Simulation summary

Calculations on a free-standing [10-10] NW (diameter 0.45 nm) of TaSi2 in No. 180 (9 atoms per repeat, as Ta3Si6) with r²SCAN yield a share of the bulk's bonds lost in the ideal cut (bonds of up to 3.13 Å) of 53 % and a share of undercoordinated atoms in the ideal cut of 100 %.

With r²SCAN, we obtain for a free-standing [100] NW (diameter 0.58 nm) of Al2Pt in No. 225 (9 atoms per repeat, as Al6Pt3) a share of the bulk's bonds lost in the ideal cut (bonds of up to 3.07 Å) of 43 % and a share of undercoordinated atoms in the ideal cut of 100 %.

Calculations on a free-standing [10-10] NW (diameter 0.75 nm) of Al3Pt2 in No. 164 (20 atoms per repeat, as Al12Pt8) with r²SCAN yield a share of the bulk's bonds lost in the ideal cut (bonds of up to 3.09 Å) of 32 % and a share of undercoordinated atoms in the ideal cut of 90 %.

Calculations on a free-standing [100] NW (diameter 1.09 nm) of Pt2Si in No. 139 (24 atoms per repeat, as Pt16Si8) with r²SCAN yield a share of the bulk's bonds lost in the ideal cut (bonds of up to 2.97 Å) of 21 % and a share of undercoordinated atoms in the ideal cut of 67 %.

Calculations on a free-standing [001] NW (diameter 0.59 nm) of W2N in No. 141 (18 atoms per repeat, as W12N6) with r²SCAN yield a share of the bulk's bonds lost in the ideal cut (bonds of up to 2.53 Å) of 28 % and a share of undercoordinated atoms in the ideal cut of 89 %.